trigonal Ba2 Co1 O2 S2 Zn1 (space group P3m1) / LAK / calculated energy band gap 1.5 eV
monoclinic C$_{3}$H$_{6}$WN$_{2}$O$_{6}$ (space group P2$_{1}$/m) / LDA+U / calculated energy band gap 3.3 eV
cubic In4 Sn1 Te4 (space group Pa$\bar{3}$) / HSEsol / calculated energy band gap 1.2 eV
Ca2HfNbSe6 (space group P4/mmm), on the lattice of Sr2HfNbSe6 / vdW-DF / calculated energy band gap 0.0 eV
kyanite (Al$_{2}$SiO$_{5}$), (100)-plane biaxial strain: -1.2% / HSEsol / calculated energy band gap 7.8 eV [experimental value: unstrained Al2SiO5 (kyanite, P-1): band gap 9.4 eV (300 K, normal-incidence specular reflectance)]
rhombohedral Hf5 W2 (space group R$\bar{3}$m) / optB88-vdW / calculated energy band gap 0.0 eV
hexagonal dihafnium sulfide (space group P6$_{3}$/mmc), uniaxial strain ε = -2.4% along [1$\bar{1}$00] / HSE06 / calculated energy band gap 0.0 eV
tetragonal F1 Ge1 H5 Rb2 (space group I4mm) / LDA / calculated energy band gap 1.4 eV
MgAg2GeSe4 (space group Ama2) / sX-LDA / calculated energy band gap 1.0 eV
NiPtTe10 (space group C2/m), +2% biaxial strain in the (001) plane / HISS / calculated energy band gap 0.0 eV
orthorhombic caesium cyanide (space group Pmmn) / DD-r2SCANH / calculated energy band gap 9.5 eV
monoclinic Mo1 Nb1 W1 (space group C2/m), under 16 GPa / LDA / calculated energy band gap 0.0 eV
trigonal Mo2 Se8 Ti1 W1 (space group P3m1), uniaxial strain ε = +2.4% along [11$\bar{2}$0] / r²SCAN / calculated energy band gap 0.0 eV
TaCo2Ni (space group I-4m2) / HSE06 / calculated energy band gap 0.0 eV
AuAgC4P4 (space group P2/c) / DD-r2SCANH / calculated energy band gap 1.9 eV
Y5N (space group R-3m), -2.25% uniaxial strain along [1-100] / HSE06 / calculated energy band gap 0.0 eV
orthorhombic Al3 As2 B1 Sb2 (space group Cmm2) / vdW-DF-cx / calculated energy band gap 0.0 eV
rhombohedral Co1 Cu2 Ga1 Sc4 (space group R$\bar{3}$m) / HSE06 / calculated energy band gap 0.0 eV
cubic Fe1 Ge1 Ni2 (space group Fm$\bar{3}$m) / EV93 / calculated energy band gap 0.0 eV
eta-AuSn$_{4}$ (space group Ccce), +2.25% [100]/[010] shear strain / r²SCAN / calculated energy band gap 0.0 eV
monoclinic Si4 Ta3 Ti2 (space group P2$_{1}$/c), fixed Hf$_{2}$Ta$_{3}$Si$_{4}$ cell / PBEsol / calculated energy band gap 0.0 eV
monoclinic C$_{2}$H$_{6}$N$_{4}$Se$_{2}$ (space group P2$_{1}$/c), +1.5% biaxial strain in (001), no Poisson relaxation / HSE06+D3(BJ) / calculated energy band gap 2.2 eV
trigonal Cd1 Cl6 Cr1 Tl1 (space group P312) / vdW-DF2 / calculated energy band gap 1.8 eV
Nb6Pd3Au (space group Amm2) / HSE06 / calculated energy band gap 0.0 eV